First-principles data

When a surface Ge atom (bonded to 3 Ge, and to F of the adsorbate; 0.5 Å below the adsorbate-free surface's top heavy atom; one of 2 alike) beside the adsorbed product of the step WF5* → WF4* + F* (earlier: WF6 dissociates at its bond to F) on bare Ge(100) in the p(2×2) buckled-dimer reconstruction (surface coverage 0.78 nm⁻²) is calculated with r2SCAN on r2SCAN+rVV10 geometries (remark: the product may have lower forms), the net Bader charge of the germanium atom in the ground state is 0.65 e and the spread of the Ge 3d5/2 initial-state shifts across like atoms (highest minus lowest) is 0.18 eV.